Relaxed structures from a DFT study of Li on Zn's site at the perfect screw dislocation in ZnS (F-43m)

They can include metastable forms and reference structures, such as a clean host or a free molecule. Learned potentials proposed many of the starting structures, and made any amorphous part.

The defect in the dipole's cell (LiS288Zn287, net moment 1 μB), relaxed in r2SCAN:
576
Lattice="20.1315 -18.6379 1.9058 19.5898 18.6379 -1.9058 0 0 15.2456" pbc="T T T"
Zn 24.98 6.632 -0.661
Zn 13.943 9.667 -0.677
Zn 27.186 9.741 -0.75
S 24.981 8.966 -0.606
S 13.944 11.993 -0.623
S 22.782 5.846 -0.545
Zn 18.361 6.575 -0.531
S 18.361 8.908 -0.534
Zn 20.557 9.704 -0.512
S 20.548 12.035 -0.391
Zn 16.132 12.778 -0.428
Zn 22.741 12.832 -0.431
S 16.1 15.101 -0.179
S 22.696 15.162 -0.201
Zn 18.278 15.906 -0.127
S 1.879 -0.384 0.167
Zn 4.058 0.426 0.217
S 34.986 -0.449 0.342
Zn 37.17 0.356 0.251
Zn 11.921 -2.742 0.398
S 8.469 -0.349 0.41
S 4.03 2.75 0.445
Zn 32.722 3.444 0.638
Zn 6.22 3.537 0.619
S 29.788 -3.511 0.702
Zn 30.502 0.329 0.744
S 6.224 5.864 0.668
Zn 29.687 -5.8 0.848
S 30.519 2.67 0.837
S 32.713 5.785 0.784
Zn 8.431 6.612 0.888
Zn 28.297 6.61 1.016
Zn 10.639 9.689 0.977
Zn 9.795 -5.763 1.127
S 10.656 2.682 1.067
S 12.851 5.783 1.127
S 28.291 8.947 1.129
Zn 10.635 0.354 1.159
S 26.09 5.855 1.227
S 15.054 8.888 1.242
S 7.592 -6.558 1.308
Zn 12.865 3.446 1.269
Zn 26.094 3.521 1.259
Zn 15.054 6.556 1.282
Zn 23.867 9.733 1.316
S 9.809 -3.43 1.361
S 28.331 -0.391 1.428
S 17.286 2.683 1.441
S 23.899 2.743 1.442
S 19.473 5.813 1.381
Zn 21.67 6.608 1.362
S 21.669 8.941 1.386
Zn 17.25 9.675 1.369
Zn 19.481 3.481 1.482
S 17.243 12.004 1.474
S 23.86 12.067 1.453
Zn 19.433 12.803 1.528
Zn 31.811 -2.796 1.586
Zn 5.29 -2.665 1.637
S 15.13 -0.456 1.567
S 21.748 -0.384 1.725
Zn 17.317 0.353 1.651
Zn 23.936 0.414 1.655
Zn 21.574 15.936 1.734
S 19.391 15.13 1.758
S 19.667 -3.508 2.056
Zn 15.258 -2.762 2.072
Zn 21.854 -2.703 2.071
S 5.167 -0.359 2.106
S 38.301 -0.414 2.125
Zn 0.764 0.392 2.095
S 26.289 -3.45 2.208
Zn 19.749 -15.154 2.321
S 17.52 -6.634 2.346
Zn 19.711 -5.835 2.286
S 13.086 -3.555 2.309
Zn 28.472 -2.662 2.319
Zn 33.84 0.314 2.302
Zn 7.337 0.449 2.319
S 17.558 -15.952 2.369
S 19.746 -12.822 2.428
Zn 21.94 -12.025 2.441
S 21.944 -9.693 2.424
Zn 17.526 -8.965 2.446
S 24.139 -6.567 2.355
Zn 15.326 -12.083 2.532
Zn 24.142 -8.898 2.491
Zn 26.346 -5.783 2.464
S 31.672 -0.52 2.518
S 33.834 2.658 2.512
S 7.335 2.767 2.537
S 15.328 -9.75 2.578
Zn 13.107 -5.871 2.553
S 28.56 -9.694 2.685
Zn 31.608 6.58 2.716
S 30.784 -6.628 2.792
Zn 29.409 3.474 2.782
S 9.54 5.815 2.825
Zn 10.905 -8.919 2.862
Zn 9.538 3.481 2.928
S 29.404 5.813 2.892
S 11.746 8.901 2.913
S 10.904 -6.582 2.986
Zn 11.748 6.57 3.012
Zn 24.981 6.629 3.145
Zn 13.95 9.653 3.142
Zn 27.186 9.74 3.061
Zn 32.975 -5.884 3.192
Zn 6.472 -5.787 3.245
S 11.806 -0.518 3.215
S 13.97 2.654 3.208
S 27.206 2.749 3.153
S 16.162 5.782 3.204
S 24.981 8.964 3.203
S 13.952 11.978 3.206
Zn 27.218 0.422 3.341
Zn 16.168 3.447 3.325
Zn 22.788 3.512 3.344
S 22.781 5.844 3.263
Zn 18.36 6.575 3.28
S 18.36 8.908 3.277
Zn 20.556 9.704 3.299
Zn 8.589 -2.621 3.422
Zn 13.983 0.311 3.424
S 20.594 2.717 3.399
S 20.546 12.036 3.421
Zn 16.138 12.772 3.389
Zn 22.74 12.833 3.38
S 32.974 -3.571 3.465
S 6.42 -3.449 3.494
S 18.444 -0.416 3.586
S 25.037 -0.362 3.585
Zn 20.631 0.388 3.608
S 16.105 15.095 3.646
S 22.694 15.162 3.611
Zn 35.134 -2.758 3.662
Zn 18.281 15.905 3.69
Zn 18.554 -2.735 3.939
S 16.373 -3.541 3.996
S 22.974 -3.474 4.007
S 1.879 -0.383 3.978
Zn 4.058 0.427 4.029
Zn 25.163 -2.668 4.066
Zn 37.178 0.356 4.063
S 20.864 -15.918 4.214
S 20.825 -6.6 4.204
Zn 16.411 -5.865 4.248
Zn 23.021 -5.804 4.239
Zn 11.921 -2.743 4.209
S 34.995 -0.453 4.156
S 8.469 -0.35 4.222
Zn 16.439 -15.189 4.296
Zn 23.053 -15.118 4.26
S 23.051 -12.788 4.35
Zn 18.633 -12.061 4.341
S 18.636 -9.728 4.35
Zn 20.832 -8.932 4.323
S 4.031 2.751 4.256
S 16.437 -12.853 4.421
S 25.253 -9.667 4.415
S 14.22 -6.649 4.447
S 27.457 -6.558 4.413
S 29.683 -3.447 4.421
Zn 32.726 3.447 4.449
Zn 6.22 3.54 4.43
Zn 25.247 -11.998 4.465
Zn 14.219 -8.978 4.497
Zn 30.51 0.344 4.546
S 6.225 5.867 4.479
Zn 27.458 -8.893 4.562
Zn 29.664 -5.772 4.626
S 30.52 2.679 4.649
S 32.714 5.787 4.596
S 12.011 -9.72 4.737
Zn 8.433 6.615 4.7
Zn 28.297 6.61 4.825
Zn 10.633 9.716 4.781
Zn 9.795 -5.763 4.938
S 10.656 2.681 4.879
S 12.853 5.78 4.945
S 28.291 8.947 4.939
Zn 10.635 0.354 4.971
S 26.089 5.858 5.035
S 7.592 -6.559 5.118
Zn 12.866 3.443 5.084
Zn 26.091 3.525 5.068
Zn 15.057 6.551 5.098
S 15.057 8.882 5.061
Zn 23.868 9.734 5.124
S 9.808 -3.43 5.172
S 19.473 5.813 5.19
Zn 21.669 6.608 5.172
S 21.67 8.941 5.195
Zn 17.253 9.671 5.184
S 28.335 -0.362 5.266
S 17.286 2.682 5.251
S 23.895 2.747 5.253
Zn 19.48 3.481 5.292
S 17.244 12 5.292
S 23.861 12.068 5.263
Zn 19.434 12.801 5.342
Zn 5.289 -2.665 5.448
Zn 31.78 -2.747 5.36
S 15.129 -0.456 5.378
S 21.743 -0.384 5.535
Zn 17.316 0.352 5.461
Zn 23.927 0.421 5.475
Zn 21.573 15.935 5.548
S 19.39 15.127 5.574
S 19.668 -3.508 5.866
Zn 15.257 -2.762 5.883
Zn 21.855 -2.702 5.884
S 5.167 -0.358 5.918
S 38.303 -0.415 5.939
Zn 0.765 0.392 5.908
S 26.284 -3.444 6.031
Zn 19.75 -15.153 6.132
Zn 19.712 -5.835 6.097
S 13.085 -3.555 6.12
Zn 33.841 0.312 6.11
Zn 7.337 0.451 6.13
S 17.559 -15.952 6.18
S 19.746 -12.822 6.24
S 21.943 -9.692 6.236
S 17.521 -6.634 6.157
S 24.136 -6.566 6.169
Zn 28.457 -2.622 6.152
Zn 15.327 -12.082 6.343
Zn 21.94 -12.024 6.253
Zn 17.526 -8.965 6.258
Zn 24.141 -8.898 6.304
Zn 26.338 -5.78 6.285
S 31.666 -0.515 6.322
S 33.833 2.656 6.323
S 7.335 2.769 6.348
S 15.329 -9.749 6.39
Zn 13.107 -5.871 6.364
S 28.561 -9.688 6.499
Zn 31.608 6.583 6.528
S 30.767 -6.59 6.58
Zn 29.404 3.48 6.595
S 9.541 5.819 6.637
Zn 10.904 -8.919 6.673
Zn 9.538 3.483 6.74
S 29.403 5.819 6.703
S 11.738 8.919 6.719
S 10.904 -6.582 6.797
Zn 11.745 6.583 6.822
Zn 27.186 9.742 6.87
Zn 32.967 -5.87 7.001
S 11.806 -0.518 7.027
S 13.972 2.651 7.021
S 27.198 2.765 6.966
S 16.166 5.778 7.018
Zn 24.977 6.637 6.952
S 24.98 8.97 7.012
Zn 13.946 9.66 6.953
S 13.941 11.986 7.014
Zn 6.472 -5.787 7.056
Zn 16.17 3.444 7.138
S 22.78 5.847 7.073
Zn 18.364 6.572 7.093
S 18.364 8.905 7.09
Zn 20.56 9.702 7.111
Zn 8.59 -2.62 7.233
Zn 13.984 0.31 7.236
Zn 27.206 0.442 7.17
S 20.592 2.717 7.209
Zn 22.784 3.515 7.155
S 20.55 12.033 7.232
Zn 16.131 12.774 7.202
Zn 22.743 12.831 7.192
S 32.94 -3.558 7.257
S 6.421 -3.449 7.304
S 18.44 -0.417 7.396
S 25.029 -0.357 7.398
Zn 20.626 0.389 7.419
S 22.697 15.161 7.421
Zn 35.111 -2.761 7.472
S 16.088 15.095 7.457
Zn 18.269 15.903 7.502
Zn 18.552 -2.735 7.749
S 16.371 -3.541 7.807
S 22.973 -3.472 7.819
S 1.879 -0.384 7.792
Zn 4.058 0.427 7.841
Zn 25.163 -2.661 7.896
Zn 37.174 0.354 7.875
S 20.864 -15.918 8.025
S 20.824 -6.599 8.016
Zn 11.921 -2.742 8.021
S 34.99 -0.454 7.967
S 8.47 -0.348 8.033
Zn 16.439 -15.19 8.107
Zn 23.053 -15.117 8.071
Zn 20.832 -8.931 8.135
Zn 16.41 -5.866 8.059
Zn 23.019 -5.8 8.055
S 4.031 2.751 8.068
S 16.437 -12.854 8.233
S 23.051 -12.787 8.161
Zn 18.633 -12.061 8.153
S 18.636 -9.728 8.161
S 25.252 -9.666 8.227
S 27.453 -6.553 8.226
S 29.657 -3.424 8.206
Zn 6.22 3.539 8.242
Zn 25.248 -11.997 8.277
Zn 14.219 -8.977 8.309
S 14.219 -6.648 8.258
Zn 32.726 3.448 8.26
S 6.225 5.867 8.291
Zn 27.456 -8.889 8.377
Zn 29.655 -5.752 8.433
Zn 30.484 0.354 8.374
S 32.714 5.788 8.406
S 12.012 -9.718 8.549
S 30.518 2.686 8.459
Zn 8.432 6.617 8.513
Zn 28.296 6.617 8.636
Zn 10.626 9.732 8.592
Zn 9.795 -5.762 8.748
S 10.656 2.683 8.69
S 28.291 8.953 8.75
Zn 10.635 0.355 8.782
S 12.853 5.784 8.752
S 26.085 5.876 8.844
S 7.592 -6.557 8.929
Zn 12.866 3.446 8.894
Zn 26.078 3.548 8.873
Zn 15.057 6.554 8.908
S 15.057 8.884 8.868
Zn 23.87 9.733 8.938
S 9.809 -3.429 8.983
S 19.476 5.812 9.004
Zn 21.672 6.608 8.985
S 21.672 8.941 9.009
Zn 17.254 9.671 8.994
S 28.323 -0.361 9.071
S 17.288 2.682 9.065
S 23.891 2.751 9.063
Zn 19.483 3.479 9.106
S 17.246 12 9.098
S 23.862 12.067 9.075
Zn 31.765 -2.736 9.169
S 15.131 -0.457 9.19
Zn 19.435 12.8 9.151
Zn 5.291 -2.665 9.259
S 21.735 -0.383 9.344
Zn 17.318 0.351 9.275
Zn 23.919 0.422 9.29
S 19.392 15.127 9.379
Zn 21.575 15.935 9.357
S 19.663 -3.509 9.675
Zn 15.258 -2.762 9.695
Zn 21.849 -2.702 9.695
S 5.168 -0.358 9.729
Zn 0.761 0.39 9.72
S 26.291 -3.437 9.842
S 38.298 -0.417 9.752
Zn 19.75 -15.154 9.944
Zn 19.711 -5.835 9.909
S 13.086 -3.554 9.932
Zn 33.834 0.314 9.92
Zn 7.337 0.451 9.942
S 17.558 -15.953 9.991
S 21.944 -9.692 10.048
S 17.52 -6.634 9.968
S 24.135 -6.564 9.982
Zn 28.481 -2.627 10.017
S 19.746 -12.822 10.051
Zn 21.94 -12.025 10.064
Zn 17.526 -8.965 10.069
Zn 24.141 -8.896 10.118
Zn 26.337 -5.769 10.103
S 31.661 -0.509 10.132
S 33.834 2.658 10.133
Zn 15.328 -12.082 10.155
S 15.329 -9.749 10.201
Zn 13.108 -5.87 10.175
S 7.335 2.769 10.159
S 28.559 -9.687 10.31
Zn 31.611 6.587 10.339
S 30.75 -6.572 10.39
Zn 29.403 3.491 10.406
S 9.541 5.819 10.447
Zn 10.905 -8.916 10.484
S 29.405 5.829 10.513
S 11.74 8.918 10.52
S 10.904 -6.58 10.608
Zn 9.538 3.484 10.551
Zn 11.745 6.584 10.629
Zn 27.187 9.742 10.684
Zn 32.954 -5.863 10.812
S 11.807 -0.518 10.838
S 13.972 2.653 10.83
S 27.191 2.799 10.762
S 16.166 5.78 10.828
Zn 24.98 6.635 10.771
S 24.982 8.969 10.828
Zn 13.946 9.665 10.759
S 13.945 11.989 10.815
Zn 6.473 -5.787 10.868
Zn 16.17 3.446 10.949
S 22.782 5.848 10.888
Zn 18.363 6.574 10.904
S 18.364 8.906 10.901
Zn 20.559 9.702 10.922
Zn 8.591 -2.62 11.044
Zn 13.984 0.311 11.047
Zn 27.19 0.485 10.961
S 20.595 2.717 11.024
Zn 22.789 3.515 10.97
S 20.55 12.034 11.043
Zn 16.133 12.775 11.007
Zn 22.743 12.831 11.004
S 32.92 -3.554 11.066
S 6.422 -3.449 11.116
S 18.442 -0.417 11.21
S 25.022 -0.363 11.197
Zn 20.63 0.388 11.234
S 22.697 15.161 11.232
Zn 35.093 -2.76 11.288
S 16.102 15.097 11.254
Zn 18.278 15.905 11.306
S 16.372 -3.541 11.619
S 22.966 -3.472 11.622
Zn 18.554 -2.735 11.561
S 1.878 -0.384 11.602
Zn 25.173 -2.68 11.728
Zn 4.058 0.426 11.652
Zn 37.167 0.352 11.688
S 20.862 -15.92 11.837
S 20.823 -6.601 11.827
Zn 11.922 -2.742 11.832
S 34.981 -0.454 11.779
S 8.47 -0.349 11.844
Zn 16.439 -15.19 11.918
Zn 23.051 -15.119 11.883
Zn 20.831 -8.931 11.946
Zn 16.411 -5.865 11.87
Zn 23.018 -5.797 11.868
S 4.031 2.75 11.879
S 16.437 -12.854 12.044
S 23.05 -12.789 11.973
Zn 18.633 -12.062 11.964
S 18.636 -9.729 11.972
S 25.251 -9.669 12.039
S 27.449 -6.556 12.036
S 29.623 -3.392 12.022
Zn 25.247 -11.999 12.088
Zn 14.221 -8.975 12.12
S 14.22 -6.647 12.069
Zn 6.22 3.539 12.054
Zn 32.733 3.458 12.07
S 6.225 5.867 12.102
Zn 27.454 -8.885 12.19
Zn 29.631 -5.697 12.242
Zn 30.453 0.378 12.187
S 32.718 5.796 12.217
S 30.528 2.71 12.266
Zn 8.433 6.617 12.324
S 12.013 -9.714 12.36
Zn 10.631 9.733 12.393
S 10.656 2.682 12.501
Zn 28.298 6.614 12.451
Zn 9.796 -5.762 12.56
Zn 10.636 0.355 12.593
S 12.852 5.784 12.56
S 28.292 8.951 12.563
S 7.593 -6.557 12.742
Zn 12.866 3.447 12.704
Zn 26.091 3.534 12.699
S 26.089 5.866 12.664
Zn 15.056 6.556 12.717
S 15.055 8.887 12.677
S 9.809 -3.429 12.795
S 28.312 -0.317 12.795
S 19.475 5.813 12.816
Zn 21.671 6.608 12.798
S 21.671 8.941 12.821
Zn 17.252 9.674 12.804
Zn 23.869 9.733 12.751
S 17.288 2.683 12.876
S 23.898 2.748 12.877
Zn 19.483 3.48 12.917
S 17.245 12.003 12.908
S 23.862 12.067 12.888
Zn 31.705 -2.736 12.98
S 15.131 -0.456 13.002
Zn 19.434 12.802 12.962
Zn 5.291 -2.665 13.071
Zn 17.318 0.352 13.087
Zn 23.932 0.418 13.091
S 21.744 -0.384 13.16
S 19.392 15.128 13.19
Zn 21.575 15.935 13.168
S 19.666 -3.508 13.489
Zn 15.259 -2.762 13.507
Zn 21.856 -2.705 13.502
S 5.168 -0.359 13.54
Zn 0.762 0.391 13.53
S 26.302 -3.441 13.624
S 38.299 -0.416 13.561
Zn 19.712 -5.835 13.72
S 13.086 -3.554 13.744
Zn 33.825 0.313 13.734
S 17.556 -15.955 13.803
Zn 19.747 -15.156 13.755
S 17.52 -6.633 13.78
S 24.132 -6.575 13.791
Zn 7.338 0.45 13.753
S 19.744 -12.825 13.863
Zn 21.938 -12.028 13.876
S 21.941 -9.696 13.859
Zn 17.528 -8.963 13.88
Zn 24.138 -8.901 13.928
Zn 26.325 -5.733 13.899
Li 28.507 -2.543 13.94
S 31.644 -0.5 13.939
S 33.831 2.658 13.945
Zn 15.331 -12.078 13.966
S 15.33 -9.746 14.012
Zn 13.108 -5.871 13.987
S 7.335 2.768 13.97
S 28.562 -9.688 14.12
S 30.76 -6.578 14.183
Zn 29.409 3.479 14.218
Zn 31.609 6.583 14.151
Zn 10.906 -8.917 14.296
S 9.541 5.817 14.258
S 29.405 5.818 14.328
S 11.739 8.915 14.329
S 10.904 -6.581 14.42
Zn 9.538 3.483 14.362
Zn 11.746 6.582 14.438
Zn 32.957 -5.85 14.611
S 11.807 -0.518 14.649
S 13.971 2.653 14.641
S 27.205 2.755 14.587
S 16.164 5.782 14.639
Zn 6.473 -5.787 14.68
Zn 27.229 0.417 14.729
S 32.953 -3.541 14.847
S 20.596 2.717 14.835
Zn 16.169 3.447 14.76
Zn 22.79 3.513 14.781
S 6.422 -3.449 14.928
Zn 8.591 -2.62 14.856
Zn 13.984 0.311 14.858
S 18.444 -0.416 15.022
S 25.042 -0.362 15.011
Zn 20.632 0.388 15.043
Zn 35.115 -2.754 15.082
S 16.373 -3.54 15.431
S 22.967 -3.475 15.442
Zn 18.554 -2.735 15.373
Zn 25.17 -2.689 15.453
S 20.863 -15.92 15.648
S 20.823 -6.601 15.639
Zn 16.437 -15.19 15.73
Zn 23.052 -15.119 15.694
Zn 16.411 -5.865 15.682
Zn 23.019 -5.802 15.671
S 23.051 -12.789 15.784
Zn 18.633 -12.062 15.775
S 18.635 -9.729 15.784
S 25.253 -9.669 15.849
Zn 20.831 -8.932 15.757
S 27.464 -6.554 15.839
S 16.437 -12.854 15.856
Zn 25.247 -11.999 15.899
Zn 14.22 -8.976 15.932
S 14.22 -6.648 15.881
Zn 27.456 -8.883 15.995
S 12.012 -9.718 16.172
